GGA-PBEsol predicts that a substitutional Co impurity at the Ni site in NiB (space group Cmcm) (1 in every 12 substituted) has a density of states within about 0.4 eV of the Fermi energy of 0.319 states/eV per atom. r²SCAN gives a substitutional Ge impurity at the In site in InZr2C MAX phase (1 in every 8 substituted) a density of states within about 0.4 eV of the Fermi energy of 0.287 states/eV per atom. GGA-PBEsol gives In substituting for Cr in NbMo2CrN4 (space group P-6m2) (1 in 4) a density of states within about 0.4 eV of the Fermi energy of 0.363 states/eV per atom. GGA-PBEsol predicts that PtRu3 (space group Pm-3m) has a density of states within about 0.4 eV of the Fermi energy of 1.021 states/eV per atom, a direction-averaged Drude plasma frequency of 8.927 eV, a ρ0λ averaged over transport directions of 4.056 10⁻¹⁶ Ω m² and an alloy formation energy referenced to the Fm-3m phases of platinum and ruthenium of -32.39 meV per atom. r²SCAN predicts that a neutral B vacancy (site 1 of 2) in V3Ta3B4 (space group P2/m) (supercell of 30 atoms) has a density of states within about 0.4 eV of the Fermi energy of 0.424 states/eV per atom. GGA-PBEsol gives Ni4Pt3Ge3Si (space group P3m1) a density of states within about 0.4 eV of the Fermi energy of 0.440 states/eV per atom. GGA-PBEsol gives a neutral Mo vacancy in MoSi4C5 (space group P3m1) (supercell of 40 atoms) a density of states within about 0.4 eV of the Fermi energy of 0.177 states/eV per atom. GGA-PBE predicts that Mn substituting for Mg in MgFeB4 (space group P6/mmm) (1 in 4) has a density of states within about 0.4 eV of the Fermi energy of 0.443 states/eV per atom, a spin polarization around the Fermi energy of -18.88 %, a total spin magnetic moment of the cell of 11.63 μ_B and a maximum local spin moment of 2.291 μ_B. GGA-PBEsol predicts that Hf2MgCaP4 (space group P4/mmm) (remark: doubtful) has a density of states within about 0.4 eV of the Fermi energy of 0.251 states/eV per atom. r²SCAN+D3(BJ) predicts that a neutral Te vacancy in NiTeSe (space group P3m1) (supercell of 27 atoms) has a density of states within about 0.4 eV of the Fermi energy of 0.524 states/eV per atom. GGA-PBEsol predicts that neutral H in an interstitial position in BeGeAs2 (space group P3m1) (supercell of 36 atoms) has a density of states within about 0.4 eV of the Fermi energy of 0.117 states/eV per atom. GGA-PBEsol gives ZrTiSi2 (space group Pmn21) a density of states within about 0.4 eV of the Fermi energy of 0.367 states/eV per atom.